Computed values

We ran AMSET without the carriers' screening of phonons (r2SCAN's bands fitted to HSE06's, with spin-orbit coupling) on Pb7Bi4Te13 (space group P-1) (temperature: 600, bands: hse06, carriers: electrons, doping: 19) and found that its fraction of electron scattering due to polar phonons in the pure crystal at 600 K is 89 %, its intrinsic electron–polar-phonon scattering rate at 600 K is 72.5 per ps and its AMSET-predicted Seebeck coefficient α at 600 K for 10¹⁹ cm⁻³ electron doping is -182 μV K⁻¹. We ran AMSET without the carriers' screening of phonons (r2SCAN's bands fitted to HSE06's, with spin-orbit coupling) on ZnGa2SiSb4 (space group I-42m, no. 121) (temperature: 600, bands: hse06, carriers: electrons, doping: 19) and found that its fraction of electron scattering due to polar phonons in the pure crystal at 600 K is 60 %, its intrinsic electron–polar-phonon scattering rate at 600 K is 8.1 per ps, its σ (AMSET, n_e = 10¹⁹ cm⁻³, T = 600 K) is 588 S/cm and its AMSET-predicted Seebeck coefficient α at 600 K for 10¹⁹ cm⁻³ electron doping is -277 μV K⁻¹. We ran AMSET without the carriers' screening of phonons (r2SCAN's bands fitted to HSE06's, with spin-orbit coupling) on perovskite barium zirconium sulfide and found that its fraction of electron scattering due to polar phonons in the pure crystal at 600 K is 99 %, its best-to-worst-axis S²σ ratio at 600 K from AMSET, at the electron concentration that maximizes the best-axis S²σ is 1.1, its (S²σ)_max along the best-performing axis (n-type, T = 600 K, AMSET) is 17.7 μW/(cm K²), its σ (AMSET, n_e = 10¹⁹ cm⁻³, T = 600 K) is 23 S/cm and its AMSET-calculated mobility at 600 K for an electron concentration of 10¹⁹ cm⁻³ is 14 cm² V⁻¹ s⁻¹. We ran AMSET without the carriers' screening of phonons (r2SCAN's bands fitted to HSE06's, with spin-orbit coupling) on Ag3Cu3Ta2Te8 (space group R3m, no. 160) (temperature: 600, bands: hse06, carriers: electrons, doping: 19) and found that its fraction of electron scattering due to polar phonons in the pure crystal at 600 K is 71 %, its intrinsic electron–polar-phonon scattering rate at 600 K is 48.6 per ps and its AMSET-predicted Seebeck coefficient α at 600 K for 10¹⁹ cm⁻³ electron doping is -478 μV K⁻¹.